First-principles data

| formula | system | functional | remark | result |
|---|---|---|---|---|
| a free-standing (110) film of 6 cation layers cut from tetragonal (P42/nmc) Hf0.5Zr0.5O2 | indexed on a 3.6 × 3.6 × 5.2 Å cell, Hf and Zr in alternate planes, with 3 H2O taken up on each face per 26 Å² cell | r2SCAN+rVV10 | not checked against measurements | energy with respect to the bulk monoclinic (P21/c) phase and isolated H2O at 0 K -76.5 meV per cation; polymorph energy of the bulk from which the slab was cut, measured from the monoclinic (P21/c) bulk 94.9 meV per cation |
| unsupported 4-cation-layer (100) slab cleaved from ferroelectric o-HfO2 (Pca21) | P ∥ c, 2 H2O(ads) per face, 25 Å² cell | one-shot HSE06 on r2SCAN+rVV10 orbitals and geometries | not checked against measurements | energy with respect to the bulk monoclinic (P21/c) phase and isolated H2O at 0 K 87.1 meV per cation; polymorph energy of the bulk from which the slab was cut, measured from the monoclinic (P21/c) bulk 71.9 meV per cation |
| freestanding ZrO2 membrane with (-111) faces and 5 cation layers, derived from the monoclinic P21/c polymorph | double-sided H2O adsorption, 3 per side per 44 Å² cell | LDA on r2SCAN+rVV10 geometries | not checked against measurements | energy with respect to the bulk monoclinic (P21/c) phase and isolated H2O at 0 K -105.7 meV per cation |